Calculated properties

binary-encounter-Bethe (BEB) theory on G0W0 levels//ωB97X-D3(BJ) run on gaseous SiH3(iPr), name: isopropylsilane (remark: not checked against measurements) finished: total electron-impact ionization cross section at 12 eV = 0.164 Å², total electron-impact ionization cross section at 15 eV = 1.62 Å², total electron-impact ionization cross section at 20 eV = 4.91 Å², total electron-impact ionization cross section at 30 eV = 9.55 Å², total electron-impact ionization cross section at 50 eV = 12.9 Å², total electron-impact ionization cross section at 70 eV = 13.4 Å²
ωB97X-D3(BJ) run on pre-reaction complex of the gas-phase protolysis TaI5 + PH3 → Ta(PH2)I4 + HI, spin singlet finished: Ta-I internuclear distance for the bond broken in going from reactants to products = 2.68 Å, Mayer bond order (MBO) of the Ta–I bond cleaved during the reaction = 1.16, H-P internuclear distance for the bond broken in going from reactants to products = 1.40 Å, Mayer bond order (MBO) of the H–P bond cleaved during the reaction = 0.95, separation of the tantalum and phosphorus atoms between which the reaction forms a bond = 2.62 Å, Ta-P Mayer bond order (bond formed by the reaction) = 0.65
rev-vdW-DF2 with spin-orbit coupling run on a 4-layer stack of GaSe in AbbA BaaB AbbA BaaB stacking, sites lettered from the bottom, anions in capitals (remark: not checked against measurements) finished: valence band edge vs. the vacuum level above the top surface (at 0.11 of the way along Γ→K) = -5.429 eV, fraction of the VBM state localized on layer 1 from the bottom = 15 %, fraction of the VBM state localized on layer 2 from the bottom = 35 %, fraction of the VBM state localized on layer 3 from the bottom = 35 %, fraction of the VBM state localized on layer 4 from the bottom = 15 %, conduction band minimum at Γ relative to the top vacuum level = -4.397 eV
r2SCAN+rVV10//rev-vdW-DF2 run on the reaction CH3C* → CH2C* + H* on Al/Ru-terminated RuAl(110) (remark: the same calculation in rev-vdW-DF2 missed its lab check; the slab's lower magnetic state isn't used) finished: forward barrier Ea,fwd, referenced to the adsorbed reactant = 0.62 eV
r²SCAN run on Al-site Ru at the Σ11 (113) symmetric grain boundary ([1-10] tilt axis) of L12-type Al3Sc, most favorable segregation site, 1 solute per 1.11 nm² finished: distance between the ruthenium solute and its closest aluminum neighbor = 2.68 Å, distance between the ruthenium solute and its closest scandium neighbor = 2.90 Å, net atomic charge of the Ru solute (Bader) = -2.55 e, Voronoi cell volume of the Ru solute = 16.8 Å3
r2SCAN+rVV10 run on Si(100)-(2×1), with one F on each dimer atom, etch step (*Si)2SiF2 + Cl2(g) → (*Si)SiClF2 + *SiCl (Cl2 breaking the Si-Si back bond; once the site has reacted with 1 F2), 1.18 nm² cell (remark: its k-points omit Γ, so the gap may be too wide) finished: pre-reaction highest occupied energy level of the slab with respect to vacuum = -6.76 eV, energy of the lowest unoccupied state of the initial slab, referenced to vacuum = -5.31 eV
HSE06 run on V_O+H complex in a-InSiO with In:Si = 5:1, average over sites, Fermi energy at the conduction band bottom, with respect to ½O2 and ½H2 (remark: a learned potential made the glass; not checked against measurements; some of its traps are shallow in r2SCAN, and may ionise in a larger cell; at some sites another trap is over 1 eV lower) finished: formation energy in charge state -1 = 4.90 eV
HSE06-D3(BJ)//r2SCAN+rVV10 run on (101) surface of α-cristobalite SiO2 with 4.9 Q³ silanols per nm², reaction O-SiH2(OH)* + H2O → O-SiH(OH)2* + H2 (co-reactant's ligand exchange; following O-H* + SiH2(NEt2)2 → O-SiH2(NEt2)* + HNEt2 and then O-SiH2(NEt2)* + H2O → O-SiH2(OH)* + HNEt2; the grafted Si is bonded to one O of the surface), 1.63 nm² supercell (remark: not checked against measurements) finished: pre-reaction adsorption energy (negative = energetically favorable) = -0.76 eV, energy of reaction ΔEr (reactants and products both separated) = -1.14 eV, reaction energy from isolated reactants to adsorbed products (before desorption) = -1.22 eV, energy of desorption of the volatile reaction product = 0.08 eV
r2SCAN+rVV10 run on SiH2I2 on freestanding 1L-WS2, 0.72 intact molecules per nm² finished: sum of the net atomic Bader charges over the adsorbate = 0.03 e, adsorption-induced change in vacuum level, ΔE_vac = -0.08 eV
PBE0-D3(BJ)//ωB97X-D3(BJ) run on gaseous CrCp(CO)(NO), name: carbonyl(cyclopentadienyl)(nitrosyl)chromium (remark: not checked against measurements; a ground state's spin is unsure) finished: adiabatic ionisation potential (AIP) = 7.27 eV
r²SCAN run on gallium zinc oxide (amorphous, 1 Ga per 5 Zn), O atom (bonded to 1 Ga and 2 Zn; 2.92 Å from the defect) at an O vacancy holding one H (charge +1; as H on metal; the missing O was bonded to 4 Zn; nearest metals Zn at 1.6 Å, Zn at 2.0 Å, Zn at 2.1 Å, Zn at 2.9 Å and Zn at 3.5 Å) (remark: such values missed their lab check; a learned potential made the glass) finished: ¹⁷O quadrupolar coupling constant C_Q = 5.43 MHz, quadrupole asymmetry parameter η = 0.38
HSE06 on r2SCAN geometries run on indium zinc oxide (amorphous, 2 In per 1 Zn), O atom (bonded to 2 In and 2 Zn; 3.15 Å from the defect) at interstitial H (charge -1; as H on metal; nearest metals In at 1.8 Å, In at 1.9 Å, Zn at 2.6 Å, In at 3.2 Å and Zn at 3.5 Å) (remark: such values missed their lab check; a learned potential made the glass; usually not the lowest form at this charge; the sign means little, as η is near 1) finished: ¹⁷O quadrupolar coupling constant C_Q = 1.44 MHz
BEEF-vdW on rescaled rev-vdW-DF2 geometries run on near-surface O out-diffusion in Ru(10-11), 1.5 O atoms/nm², from the lowest-energy site at a depth of 2.15–4.3 Å to the lowest-energy site within 2.15 Å below the surface (remark: the same calculation in rev-vdW-DF2 missed its lab check) finished: overall activation energy (no ZPE) = 1.23 eV
PBEsol ΔSCF on r2SCAN+rVV10 geometries run on ZrO2(-111) (monoclinic, hydroxylated, bridging OH at 4.5 nm⁻²), N atom (bonded to 2 C and Hf) of intact adsorbed HfCp(NMe2)3, adsorption density 0.75 nm⁻² (remark: not checked against measurements; partly dissociated, with a bond stretched by over 18%; at best metastable, as a reacted form is lower; a bond of the surface opens) finished: core-level N 1s binding-energy shift relative to N bonded to 2 C and Hf in gaseous HfCp(NMe2)3, a mean over 3 such atoms = -1.01 eV
PBEsol on r2SCAN geometries run on molybdenum monocarbide (#187), silicon diffusion via vacancies, Mo sublattice, paired with V_Mo, rich limits at the elemental references or the onset of spontaneous vacancy formation, other compounds not considered (remark: the same calculation in r2SCAN missed its lab check; diffusion in real samples may be far faster) finished: activation energy for diffusion including vacancy formation in the molybdenum-rich limit = 8.54 eV, activation energy for diffusion including vacancy formation in the carbon-rich limit = 8.09 eV
r2SCAN+rVV10 run on polar Pca2₁ phase of Hf0.5Zr0.5O2 with 3.12 cat.% Zn and compensating vacancies on 1.56% of O sites, εxx = εyy = -2% referred to the polar phase's (111) plane, this phase's own lowest-energy orientation, one SQS realization, Zr16Hf15ZnO63 (remark: not checked against measurements) finished: relative energy (polar Pca2_1 film = 0) = 0.0 meV per formula unit
HSE06 run on hexagonal germanium dioxide, aluminum incorporated on the germanium sublattice (Al_Ge), charge +1, spin 1, about C2 symmetry, nucleus: Ge with 4 O at 1.72 to 1.75 Å, 3.76 Å from the atom with the most spin, mean of 2 alike (remark: the isotropic part lacks core polarization) finished: ⁷³Ge hyperfine principal value A1 (ordered by increasing magnitude) = 0.87 MHz, ⁷³Ge hyperfine principal value A2 (ordered by magnitude) = 1.06 MHz, ⁷³Ge A-tensor eigenvalue of largest magnitude = 1.10 MHz
r2SCAN+rVV10 run on Cl-terminated Ge(001)-(2×1) except at the reaction site, reaction SiCl4(g) → SiCl3* + Cl* (dissociative adsorption) at the two atoms of one dimer (bare Ge and bare Ge), 2.56 nm² surface cell finished: ΔE_ZPE of the intrinsic activation barrier (adsorbed state → TS) = -0.01 eV, zero-point correction to ETS, with the separated reactants as the zero of energy = 0.01 eV, ΔE_ZPE of adsorption, prior to reaction = 0.02 eV, zero-point correction to ΔE_rxn, from the separated reactants to the product = 0.03 eV
HSE06 on r2SCAN geometries run on Ga2O3 (amorphous), O atom (bonded to 3 Ga; 2.83 Å from the defect) at interstitial H (charge -1; as a hydroxyl; nearest metals Ga at 2.4 Å, Ga at 2.6 Å, Ga at 2.6 Å, Ga at 2.7 Å and Ga at 2.8 Å) (remark: such values missed their lab check; a learned potential made the glass; metals trap two of the electrons; includes a lasting rearrangement of the glass) finished: ¹⁷O quadrupolar coupling constant C_Q = 6.35 MHz
r²SCAN run on amorphous indium gallium zinc oxide with an atomic ratio of In:Ga:Zn = 1:3:6, Zn atom (bonded to 4 O; 3.84 Å from the defect) at an O vacancy holding two H (charge +2; as one H on metal and a hydroxyl; the missing O was bonded to 3 In and 1 Zn; nearest metals In at 2.2 Å, In at 2.4 Å, Zn at 2.5 Å, In at 3.1 Å and In at 3.2 Å) (remark: such values missed their lab check; a learned potential made the glass) finished: ⁶⁷Zn quadrupolar coupling constant C_Q = 20.5 MHz, quadrupole asymmetry parameter η = 0.76
HSE06 run on ZrO2 in the tetragonal P42/nmc structure with Sc replacing 6.25% of the cations and Cl replacing 3.12% of the anions, fully relaxed, single Zr30Sc2O62Cl2 SQS (remark: not checked against measurements; the tetragonal cell is distorted, and is tetragonal only on average) finished: shortest cell edge in the pseudocubic setting = 5.120 Å, intermediate pseudocubic lattice parameter = 5.132 Å, longest cell edge in the pseudocubic setting = 5.294 Å
ωB97M-V//ωB97X-D3(BJ) run on reaction of IrF6 with CH3CH2OH to form Ir(CH3CH2O)F5 and HF in the gas phase (remark: this method missed its lab check on transition metals' reaction enthalpies; strong spin-orbit coupling is left out) finished: reaction enthalpy ΔHr (298 K) = -67.5 kJ mol⁻¹, reaction Gibbs energy ΔrG at 100 °C and 1 bar = -65.3 kJ mol⁻¹, reaction Gibbs energy ΔrG at 200 °C and 1 bar = -64.3 kJ mol⁻¹, reaction Gibbs energy ΔrG at 300 °C and 1 bar = -63.4 kJ mol⁻¹, reaction Gibbs energy ΔrG at 400 °C and 1 bar = -62.6 kJ mol⁻¹
r2SCAN+rVV10 run on clean (101) face of TiO2 in the anatase structure, C atom (bonded to H and 2 C, and to Ti of the surface; one of 2 alike) of intact adsorbed MgCp2, adsorption density 0.86 nm⁻² (remark: partly dissociated, with a bond stretched by over 18%) finished: bonded C–H distance = 1.08 Å, length of the shortest carbon–carbon bond = 1.42 Å, upper end of the C–C bond-length range = 1.44 Å, distance from adsorbate C to the bonded surface Ti atom = 2.49 Å, vertical offset Δz from the highest non-H atom of the pre-adsorption surface = 1.8 Å
r²SCAN run on N on O's site near the interface of SiO2 on the polar faces of Al0.25Ga0.75N, 1.1 Å into the amorphous SiO2 from interface 1, the metal face, (0001), of Al0.25Ga0.75N against SiO2, at a site bonded to 1 Al + 1 Si, Fermi level at the VBM of Al0.25Ga0.75N, against N2 molecules and O2 molecules (remark: one site in one model; not checked against measurements) finished: defect formation energy in charge state +2 = 4.40 eV, defect formation energy in charge state +1 = 4.48 eV, defect formation energy in charge state 0 = 5.38 eV, defect formation energy in charge state -1 = 7.51 eV
PBE0-D3(BJ) run on gas-phase reaction HfF4 + NH3 → HfF3(NH2) + HF (remark: not checked against measurements) finished: reaction entropy ΔSr (298 K, 1 bar) = 21 J/(mol K)
r²SCAN run on amorphous In-Ga-Zn oxide (In:Ga:Zn = 1:1:2), O atom (bonded to 3 In and 1 Zn; 3.77 Å from the defect) at interstitial H (charge -1; as a hydroxyl; nearest metals Zn at 2.5 Å, Zn at 2.6 Å, Zn at 2.6 Å, Zn at 2.6 Å and In at 2.7 Å) (remark: not checked against measurements; a learned potential made the glass; it may ionize in a larger cell; metals trap two of the electrons, and in HSE06 such forms are almost never as stable as charge +1; includes a lasting rearrangement of the glass; without the cell's charged background, about 0.2 eV higher per unit of positive charge; with the core hole its sign may differ) finished: O 1s binding energy shift without final-state effects, relative to the O average in the defect-free film = -0.34 eV, ΔEB(O 1s, initial state) with respect to the same site in the defect-free cell = -0.22 eV
r²SCAN run on β-silicon carbide, boron incorporated on the silicon sublattice neighboring phosphorus incorporated on the silicon sublattice (B_Si–P_Si), 3C structure, net charge 0, Cs-symmetric geometry finished: average distance between the defect P atom and 4 neighboring C atoms = 1.830 Å, average distance between the defect B atom and 3 neighboring C atoms = 1.757 Å, total spin moment m_spin = 0 μ_B
r2SCAN-D4//ωB97X-D3(BJ) run on the gas-phase dissociative electron attachment e⁻ + Ni(OH)(dmap) → Ni(OH) + dmap⁻, dmap: 1-dimethylamino-2-propoxo (remark: not checked against measurements) finished: reaction threshold energy from thermochemistry at 0 K = 2.90 eV
HSE06 on r2SCAN+rVV10 geometries run on CdI2-type bilayer ZnBr2, parallel layers, stacking AbC BcA, site letters run upward through the stack, cations lowercase and anions uppercase (remark: not checked against measurements) finished: vacuum-aligned VBM (top-side vacuum, at fractional distance 0.24 from Γ to M) = -7.776 eV, fraction of the VBM state localized on layer 1 from the bottom = 50 %, fraction of the VBM state localized on layer 2 from the bottom = 50 %, E_CBM(M) − E_vac (top side) = -3.165 eV, CBM weight on layer 1 from the bottom = 50 %, CBM weight on layer 2 from the bottom = 50 %
optB88-vdW//rev-vdW-DF2 run on reaction Cu(P(CH3)3)Cp(g) + 1/3 (CH3)2NNH2(g) → Cu(s) + CpH(g) + P(CH3)3(g) + 1/3 CH3NCH2(g) + 1/6 N2(g) (remark: this method missed its lab check, putting depositions too far uphill) finished: E_elec(products) − E_elec(reactants) = -0.23 eV, reaction free energy at 200 °C with each gas at 1 bar = -1.11 eV, reaction free energy at 300 °C with each gas at 1 bar = -1.27 eV, reaction free energy at 400 °C with each gas at 1 bar = -1.43 eV
r2SCAN ΔSCF on r2SCAN+rVV10 geometries run on hydroxylated α-Al2O3(0001) surface with 5.1 terminal and 5.1 bridging OH groups per nm², Br atom (bonded to Al of the surface; accepting an H bond from O) of reacted HBr (split into Br (on Al) and H (on O)), adsorption density 0.73 nm⁻² (remark: not checked against measurements; other products may be lower) finished: EB(Br 3d5/2) − EB(Br 3d5/2, Br bonded to H in HBr gas) = -2.70 eV, initial-state component of the Br 3d5/2 binding energy shift with respect to Br bound to H in gaseous HBr = -0.80 eV, final-state relaxation contribution to the Br 3d5/2 chemical shift from bromine bonded to hydrogen in the free HBr molecule = -1.90 eV
ωB97M-V//ωB97X-D3(BJ) run on gas-phase abstraction reaction of B(CH3)3 with OH to give B(CH2)(CH3)2 and H2O finished: reaction enthalpy ΔHr (298 K) = -88.9 kJ mol⁻¹, reaction Gibbs energy ΔrG at 100 °C and 1 bar = -94.2 kJ mol⁻¹, reaction Gibbs energy ΔrG at 200 °C and 1 bar = -96.2 kJ mol⁻¹, reaction Gibbs energy ΔrG at 300 °C and 1 bar = -98.3 kJ mol⁻¹, reaction Gibbs energy ΔrG at 400 °C and 1 bar = -100.4 kJ mol⁻¹